First-principles data

* FrAgPS$_3$ (C2/m, no. 12): r²SCAN+rVV10 mean Bader charge on francium atoms 0.84 e, mean Bader charge on silver atoms 0.33 e, mean Bader charge on phosphorus atoms 1.33 e, mean Bader charge on sulfur atoms -0.83 e
* La$_4$IrS$_3$ (I4/mmm, no. 139): r²SCAN+rVV10 maximum ρλ over the transport axes 23.9 ×10⁻¹⁶ Ω m²
* HfZrBiSb (P$\bar{6}$m2, no. 187): r²SCAN+rVV10 CIELAB lightness L* 73, a* value 3, CIE 1976 b* coordinate 0.00, CIELAB chroma 3
* KYMgSe3 (Cmcm): r²SCAN+rVV10 energy separation between the two highest valence bands 0.00 eV
* α-thallium(I) tellurite (Pban, no. 50): r²SCAN+rVV10 shifted to the HSE06 gap refractive index extrapolated to infinite wavelength 2.35, clamped-ion dielectric permittivity ε(∞) 5.51, refractive index n (λ = 589 nm) 2.50, birefringence Δn at long wavelengths 0.034, double refraction for 589 nm light 0.033, photon energy hν at the 1 per micron onset of direct absorption 2.74 eV
* Lu2NiSn6 (Cmmm): DFT-r2SCAN spectral reflectance R(λ) at 450 nm 55 %, spectral reflectance R(λ) at 550 nm 59 %, spectral reflectance R(λ) at 633 nm 62 %, spectral reflectance R(λ) at 650 nm 63 %
* Ba$_3$Pd$_2$As$_2$ (Immm, no. 71): r²SCAN+rVV10 E$_f$ -1.04 eV atom⁻¹
* Y$_3$Cu$_4$Si$_4$ (Immm, no. 71): DFT-r2SCAN real relative permittivity (n² − k²) at 633 nm 6.1, imaginary part of the dielectric function at 633 nm 19
* Pb$_2$Pd(SeO$_3$)$_2$Cl$_2$ (P2$_1$/c, no. 14): r²SCAN shifted to the HSE06 gap refractive index extrapolated to infinite wavelength 2.06, clamped-ion dielectric permittivity ε(∞) 4.24, refractive index n (λ = 589 nm) 2.13, birefringence Δn at long wavelengths 0.072, double refraction for 589 nm light 0.071, V-number 20
* K2TlRuCl6 (P-1): r²SCAN+rVV10 magnetic moment per atom 0.00 Bohr magnetons per atom
* Ba$_3$GaSb$_2$O$_9$ (P$\bar{3}$m1, no. 164): DFT-r2SCAN mean Bader charge on barium atoms 1.59 e, mean Bader charge on gallium atoms 1.96 e, mean Bader charge on antimony atoms 2.73 e, mean Bader charge on oxygen atoms -1.35 e
* Li$_2$NiNpO$_6$ (P1, no. 1): r²SCAN+U 3d orbital population per Ni atom (occupied states) 8.0, centre of gravity of the occupied Ni 3d states with respect to the top of the valence band -3.50 eV, 6d orbital population per Np atom (occupied states) 1.8, centre of gravity of the occupied Np 6d states with respect to the top of the valence band -3.90 eV, 5f orbital population per Np atom (occupied states) 3.5, centre of gravity of the occupied Np 5f states with respect to the top of the valence band -2.41 eV
* LiCaAs (Pnma, no. 62): DFT-r2SCAN shear modulus 36.5 GPa, modulus of elasticity 86.6 GPa, Poisson's ratio 0.18, D$_{calc}$ 3.30 g/cc, bulk modulus B 43.7 GPa, elastic anisotropy index Aᵁ 0.77
* YPd6Ge (P4/mmm): DFT-r2SCAN 4p orbital population per Ge atom (occupied states) 2.4, band center ε_4p − E$_F$ of occupied Ge states -4.55 eV
* IrBrCl2 (C2/m): r²SCAN+rVV10 absolute value of eQV_zz/h at the chlorine nucleus 42.7 MHz, position of the highest-frequency peak in the chlorine NQR spectrum 22.0 MHz
* La$_4$Bi$_2$N$_2$Se (C2/m, no. 12): r²SCAN+rVV10 spectral reflectance R(λ) at 450 nm 34 %, spectral reflectance R(λ) at 550 nm 31 %, spectral reflectance R(λ) at 633 nm 29 %, spectral reflectance R(λ) at 650 nm 28 %
* Sc3Ir (Cmcm): DFT-r2SCAN nearest-neighbour bond length d(Sc–Ir) 2.68 Å
* EuCu$_2$Ga$_3$ (P6/mmm, no. 191): DFT-r2SCAN nearest-neighbour bond length d(Cu–Ga) 2.55 Å, nearest-neighbour bond length d(Eu–Cu) 3.10 Å
* Na2HgCdBr6 (R3): r²SCAN+rVV10 density of states effective mass for electrons 0.38 m_e, effective density of states in the conduction band at 300 K 5.8e+18 cm⁻³, splitting between the lowest and second-lowest conduction bands 3.33 eV, effective hole mass 2.1 m_e, m$_h$* (DOS) 8.8 m_e, VB effective density of states at 300 K 6.5e+20 cm⁻³
* TiTa$_6$W$_2$ (C2/m, no. 12): DFT-r2SCAN ε″ (interband, 0.5 eV) 104, ε″ (interband, 0.75 eV) 52, ε″ (interband, 1 eV) 39, ε″ (interband, 1.25 eV) 28, ε″ (interband, 1.5 eV) 17, ε″ (interband, 2 eV) 14
* K$_3$DyY$_2$S$_6$ (C2/m, no. 12): r²SCAN+rVV10 shifted to the HSE06 gap refractive index n for 589 nm light polarised normal to (001) 2.16, index of refraction along b at a wavelength of 589 nm 2.28, n$_a$(589 nm) 2.28
* TaWRh$_6$ (P4/mmm, no. 123): DFT-r2SCAN bulk modulus 300 GPa
* RbGaS2 (C2/c): r²SCAN+rVV10 nearest-neighbour bond length d(Ga–S) 2.27 Å, nearest-neighbour bond length d(Rb–S) 3.31 Å
* Ca$_4$Al$_3$Sn (Pmm2, no. 25): DFT-r2SCAN plasma frequency ω$_p$ 2.93 eV, rms Fermi velocity ⟨v_F²⟩^(1/2) 4.35 ×10⁵ m/s, ρ·λ 26.9 ×10⁻¹⁶ Ω m², lowest free-carrier plasma energy 1.78 eV, highest plasma frequency ω$_p$ in any direction 3.77 eV, resistivity × MFP along the best axis 18.6 ×10⁻¹⁶ Ω m²